Computed values

| compound | symmetry | system | functional | remark | formation energy [eV per atom] | experimental value |
|---|---|---|---|---|---|---|
| NbVO$_{5}$ | Pnma | - | HSE | - | -2.62 | - |
| KInIBr$_{2}$ | P1 | - | GGA-PBEsol | - | -1.20 | - |
| UCuO$_{4}$ | P2$_{1}$/c | - | GGA-PBEsol | - | -2.24 | - |
| Hf$_{2}$VTe$_{6}$ | C2/m | two-dimensional crystal, 1-layer slab | PET-OMat-S (machine-learned potential) | doubtful: it includes the strain energy of another functional's geometry | -0.64 | - |
| HgZn$_{2}$Se$_{3}$ | Cc | - | OFR2 | doubtful: it includes the strain energy of another functional's geometry | -0.56 | - |
| Ta$_{2}$W$_{3}$Mo$_{4}$ | P$\bar{3}$m1 | - | GGA-PBEsol | - | -0.13 | - |
| Ti$_{12}$HfIn$_{3}$ | Imm2 | - | SCAN+rVV10 | doubtful: it includes the strain energy of another functional's geometry | -0.16 | - |
| Sr$_{4}$SnO$_{6}$ | R$\bar{3}$c | - | MS2 | - | -2.69 | - |
| MnPdAu$_{4}$Ni$_{6}$ | Pmm2 | - | BEEF-vdW | doubtful: it includes the strain energy of another functional's geometry | 0.13 | - |
| BaCa$_{3}$Zn$_{4}$Sn$_{4}$ | C2/m | - | GGA-PBEsol | - | -0.52 | - |
| Cs$_{2}$PdH$_{4}$ | P4$_{2}$/mnm | - | SevenNet-l3i5 (machine-learned potential) | - | -0.27 | - |
| PtNb$_{2}$Te$_{6}$ | C2/m | - | r²SCAN | doubtful: it includes the strain energy of another functional's geometry | -0.47 | - |
| KIO$_{3}$ | Pmn2$_{1}$ | - | GGA-PBEsol | doubtful: two programs disagree under PBEsol | -1.10 | KIO3 (P1): formation enthalpy = -121.69 kcal/mol (298 K) |
| Pd$_{3}$Pt$_{3}$AlIn | C2/m | - | optB86b-vdW | - | -0.50 | - |
| Rh$_{8}$Pd | I4/mmm | - | HSE | doubtful: it includes the strain energy of another functional's geometry | 0.04 | - |
| BeSe$_{2}$ | Pa$\bar{3}$ | - | HSE | - | -0.35 | - |